Simulation summary

We ran PBE+D3(BJ) on tetragonal ordered ZnSe0.5S0.5 in P-4m2, tetragonal ((001) biaxial strain, ε = +1%) and found that its frequency of the lowest Γ-point optical mode (negative values denote imaginary frequencies) is 76.20 1/cm.
When rhombohedral ordered AlP0.5As0.5 in R3m, rhombohedral is calculated with SevenNet-l3i5+D3(BJ) (machine-learned potential), the frequency of the lowest Γ-point optical mode (negative values denote imaginary frequencies) is 85.77 1/cm.
When MgSiAs2 in Pna21 (on the lattice of MgSiP2) is calculated with GGA-PBEsol, the frequency of the lowest Γ-point optical mode (negative values denote imaginary frequencies) is 31.01 1/cm, the relative permittivity εr (electronic contribution, averaged over directions) is 10.08 and the orientationally averaged refractive index in the long-wavelength limit is 3.174.
When cubic barium yttrium niobate in Fm-3m, cubic (+2% (111) biaxial strain, out-of-plane dimension fixed) is calculated with GGA-PBEsol, the frequency of the lowest Γ-point optical mode (negative values denote imaginary frequencies) is -85.92 1/cm, the relative permittivity εr (electronic contribution, averaged over directions) is 4.867, the orientationally averaged refractive index in the long-wavelength limit is 2.206 and the refractive index difference ne − no is -0.003.
We ran SevenNet-l3i5 (machine-learned potential) on Au2S3I in R-3m and found that its frequency of the lowest Γ-point optical mode (negative values denote imaginary frequencies) is 30.61 1/cm.
We ran GGA-PBEsol on cubic yttrium platinum bismuth in F-43m, cubic (+1.6% [001] uniaxial strain) and found that its frequency of the lowest Γ-point optical mode (negative values denote imaginary frequencies) is 112.7 1/cm.
When trigonal AlAsPTl in P3m1, trigonal is calculated with PBE+D3(BJ), the frequency of the lowest Γ-point optical mode (negative values denote imaginary frequencies) is 44.55 1/cm.
We ran GGA-PBE on ScAlN2 in P4/mmm (remark: doubtful) and found that its frequency of the lowest Γ-point optical mode (negative values denote imaginary frequencies) is 137.2 1/cm and its relative permittivity εr (electronic contribution, averaged over directions) is 9.293.
When tetragonal lanthanum orthoniobate in P-4m2, tetragonal is calculated with MACE-MPA-0 (machine-learned potential), the frequency of the lowest Γ-point optical mode (negative values denote imaginary frequencies) is -221.8 1/cm.
When trigonal Mo2W in P-3m1, trigonal ((0001) biaxial strain, ε = -0.5%) is calculated with EAM (force field), the frequency of the lowest Γ-point optical mode (negative values denote imaginary frequencies) is 160.3 1/cm.
When orthorhombic GaInNSb in Pmm2, orthorhombic is calculated with GGA-PBEsol, the frequency of the lowest Γ-point optical mode (negative values denote imaginary frequencies) is 79.36 1/cm.
When chalcopyrite magnesium silicon nitride is calculated with GGA-PBE, the frequency of the lowest Γ-point optical mode (negative values denote imaginary frequencies) is 290.6 1/cm, the relative permittivity εr (electronic contribution, averaged over directions) is 4.451, the orientationally averaged refractive index in the long-wavelength limit is 2.110 and the refractive index difference ne − no is 0.073.
We ran MACE-MPA-0+D3(BJ) (machine-learned potential) on 2H-stannic sulfide ((0001) biaxial strain, ε = +0.5%) and found that its frequency of the lowest Γ-point optical mode (negative values denote imaginary frequencies) is 200.0 1/cm.
We ran PET-OMAD-S (machine-learned potential) on an ultrathin sheet of molybdenum(IV) telluride and found that its frequency of the lowest Γ-point optical mode (negative values denote imaginary frequencies) is 116.8 1/cm.
We ran Tersoff (force field) on monoclinic ordered Ge0.75Si0.25 in C2/m, monoclinic (+3% uniaxial deformation along [001], cell otherwise fixed) and found that its frequency of the lowest Γ-point optical mode (negative values denote imaginary frequencies) is 110.8 1/cm.
We ran AM05 on BaPb3 in Pm-3m and found that its frequency of the lowest Γ-point optical mode (negative values denote imaginary frequencies) is -32.69 1/cm.